{"compound": "a-HfO₂ on monolayer MoS₂", "system": "Mo atom (bonded to 5 S at 2.37 to 2.40 Å; 2.3 Å from the defect's centre; 3.0 Å into the monolayer MoS2 from the other interface) at an S vacancy (charge -2; spin moment 2 μB; 1.5 Å into the monolayer MoS2 from the interface) in a stack", "method": "r²SCAN ΔSCF on HSE06+D3(BJ) geometries", "remark": "atoms' shifts narrowly missed their lab check; one small model of the interface; the mean of any spin-split line", "chemical shift of the Mo 3d line relative to its mean in defect-free monolayer MoS₂ [eV]": -1.39}
{"compound": "2H-WS2", "space_group": "P63/mmc", "system": "Cl on S's site next to Mo on W's site, 2H polytype, at the measured lattice, charge +1, atom: Mo with 5 S at 2.39 to 2.40 Å and 1 Cl at 2.46 Å, part of the defect", "method": "HSE06 ΔSCF on r²SCAN geometries", "remark": "such values missed their lab check, which had only other elements", "Mo 3d core-level shift with respect to Mo_W in the 0 charge state [eV]": 0.67}
{"compound": "2H-molybdenum(IV) sulfide", "space_group": "P6₃/mmc", "system": "Se_S–Hᵢ, 2H polytype, at the measured lattice, charge -1, atom: Mo with 5 S at 2.40 Å and 1 Se at 2.53 Å, 2.5 Å from the defect", "method": "PBEsol ΔSCF on r²SCAN geometries", "remark": "such values missed their lab check, which had only other elements", "Mo 3d core-level shift relative to the perfect crystal [eV]": -0.28}
{"compound": "a-SiO₂ on monolayer MoS₂", "system": "Mo atom (bonded to 5 S at 2.35 to 2.39 Å; 2.3 Å from the defect's centre; 3.0 Å into the monolayer MoS2 from the other interface) at an S vacancy (charge 0; 1.5 Å into the monolayer MoS2 from the interface) in a stack", "method": "r²SCAN ΔSCF on HSE06+D3(BJ) geometries", "remark": "atoms' shifts narrowly missed their lab check; one small model of the interface; includes a wider rearrangement of the stack; atoms move off their sites", "ΔEB(Mo 3d) relative to the same atom in the defect-free system [eV]": -0.13}